{"compound": "zinc-blende MgSe", "space_group": "F-43m", "system": "temperature: 300", "method": "Boltzmann equation in PET-MAD, on a structure that the potential relaxed and DFT didn't", "relative coherence contribution to the lattice thermal conductivity at 300 K (BTE, machine-learned potential) [%]": 1.01, "τ_4ph⁻¹/τ_tot⁻¹ for heat-carrying phonons at T = 300 K (machine-learned potential, Boltzmann equation) [%]": 15.1, "MFP below which phonons contribute 50% of κ_lat at 300 K (ML potential, BTE) [nm]": 82.0, "BTE-calculated a-axis lattice thermal conductivity κL at T = 300 K using a machine learning potential (MLP) [W m-1 K-1]": 24.83, "κph,b (300 K, MLIP + BTE) [W m-1 K-1]": 24.83, "phonon thermal conductivity along the c axis at 300 K from the BTE with an ML potential [W m-1 K-1]": 24.83}